Computed values

[SOGGA] Hf6GaP2 [P-62m, #189] (remark: doubtful: it includes the strain energy of another functional's geometry): E_form = -0.8 eV per atom
[HSE06] YCuSi [P4/nmm, #129], point defect V_Si (q = 0), calculated in a cell of 24 atoms: density of states within about 0.4 eV of the Fermi energy = 0.367 states/eV per atom
[PBEsol] BaSrGeO4 [P2_1/m, #11], point defect O_i (q = 0), 28-site supercell, all Δμ = 0 relative to the elemental phases: formation energy E_f = 0.7 eV
[r2SCAN+rVV10] AgInTe2 [I-42d], Mo substituting for Ag, 25% Mo (remark: doubtful: the run may have ended in a false, metastable or unconverged electronic or spin state): total magnetic moment per cell = 0.970 Bohr magnetons, maximum local spin moment = 0.769 Bohr magnetons
[PBEsol] Ca8As5P [I-4, #82], point defect V_Ca (q = 0) (site 1 of 2), calculated in a cell of 28 atoms: density of states within about 0.4 eV of the Fermi energy = 0.477 states/eV per atom
[rev-vdW-DF2] Sn3Ge4S3Te4 [Cm, #8]: E_form = -0.3 eV per atom
[MACE-MPA-0 (machine-learned potential)] TaWSe2Te2 [P3m1, #156], point defect V_Te (q = 0) (site 3 of 4), 36-site supercell, all Δμ = 0 relative to the elemental phases (remark: doubtful: it includes the strain energy of another functional's geometry): formation energy E_f = 2.1 eV
[r2SCAN+D3(BJ)] H2P2ZrO6 [P-3], sheet, 1 layer: vertical distance between the top and bottom atoms = 6.062 Å, length of lattice vector a = 5.357 Å
[vdW-DF2] CaAu3Sn3 [P21/m], (010) surface, 9.4 Å film (remark: doubtful: it includes the strain energy of another functional's geometry): specific surface energy = 0.4 J/m^2
[r2SCAN] Fe5Si3 [P6_3/mcm, #193], point defect Mo_Fe (15-fold site), 1 in every 20 substituted (remark: doubtful: the cells may differ in a second way, such as a distortion that only some of them made, so their differences needn't come from the stated change): density of states within about 0.4 eV of the Fermi energy = 0.549 states/eV per atom, near-EF spin polarization = -46.78 %, total magnetic moment per cell = 38.04 Bohr magnetons, maximum local spin moment = 2.900 Bohr magnetons
[evGW0@r2SCAN] BeZnS2 [P-4m2, #115], point defect Te_S, 1 in every 16 substituted: theoretical largest Eg near the Fermi energy = 3.798 eV, theoretical energy separation between the highest filled and lowest empty states = 3.798 eV
[HSE06] BaCa3W2O6F8 [P1, #1]: theoretical band gap = 5.2 eV
[HSE06] Ag2O3 [Fdd2, #43], point defect Pb_Ag, 1 in every 12 substituted: theoretical largest Eg near the Fermi energy = 1.603 eV, theoretical energy separation between the highest filled and lowest empty states = 0.000 eV
[r2SCAN] Ga2Al2P3Sb [Amm2, #38], point defect V_Ga (q = 0) (next to 2 P and 2 Sb), 32-site supercell, all Δμ = 0 relative to the elemental phases: formation energy E_f = 2.3 eV
[HSE12s] C14 TiCr2, point defect Si_Cr (6-fold site), 1 in every 24 substituted: density of states within about 0.4 eV of the Fermi energy = 0.513 states/eV per atom
[GAM] MgCdZn4Te6 [Pmm2, #25]: theoretical largest Eg near the Fermi energy = 1.325 eV, theoretical energy separation between the highest filled and lowest empty states = 1.325 eV